## SrNi3Ge2 [P63/mmc]
RPBE results
remark: not checked against measurements
combined area of the spin-up and spin-down Fermi surfaces: 22.9 Å⁻²
average Fermi velocity: 5.74 ×10⁵ m/s
Fermi-level DOS per atom: 0.500 states/(eV atom)

## nitrogen-containing 70° asymmetric GB with boundary planes (10 6̄ 4̄ 1) and (8 6̄ 2̄ 9̄) in hcp ruthenium, lowest-energy solute arrangement identified, 7.94 per nm²
r²SCAN results
remark: the solute changed the boundary's structure; a lower structure may exist
shortest N-Ru contact: 1.91 Å
mean Bader charge on solute N: -1.00 e
⟨V_Voronoi⟩ of solute N: 10.8 Å3

## C15 Mo₂Zr
PBEsol results
unit-cell parameter a: 7.532 Å
measured: a = 7.587 Å (MgCu2 type (C15))

## NiSi₂ [No. 225], suspended (111)-oriented film, 0.62 nm in thickness,, slab of 6 atomic layers cleaved to leave Si 0.78 Å above the underlying Ni plane on each face, upper face carrying an ordered array of 8 N adatoms per nm²
RPBE on rescaled r²SCAN geometries results
remark: not checked against measurements
adsorption energy per N atom relative to ½ N₂ (negative = bound, no ZPE): 1.53 eV